- InGaZnO4 in the amorphous phase, O atom (bonded to 2 In and 1 Zn; 3.00 Å from the defect) at interstitial H (charge -1; as a hydroxyl; nearest metals Zn at 2.4 Å, Zn at 2.4 Å, Zn at 2.5 Å, In at 2.7 Å and Ga at 2.8 Å): DFT-r2SCAN (remark: not checked against measurements; a learned potential made the glass; metals trap two of the electrons, and in HSE06 such forms are almost never as stable as charge +1; includes a lasting rearrangement of the glass; without the cell's charged background, about 0.2 eV higher per unit of positive charge; with the core hole its sign may differ) ΔE_B(O 1s, initial state) with respect to the pristine-film O average -0.42 eV, O 1s BE shift (initial state only, same atom, defective minus pristine) 0.20 eV